| formula | symmetry | system | method | remark | ω_max(Γ) [1/cm] |
|---|---|---|---|---|---|
| K2Li2PtO4 | C2/m | +1% uniaxial strain along [001] | r2SCAN | without LO-TO splitting | 708 |
| Bi3GaSe6 | R3m | - | rVV10 | without LO-TO splitting | 186 |